Compound, System, Theory, Forward activation barrier from the adsorbed reactant [eV]
H transfer from adsorbed cyclo[CH2CH2CH2CHCHCH] to the Mo(110) surface to form adsorbed chd, "chd: 1,3-cyclohexadiene", RPBE//rev-vdW-DF2, 0.44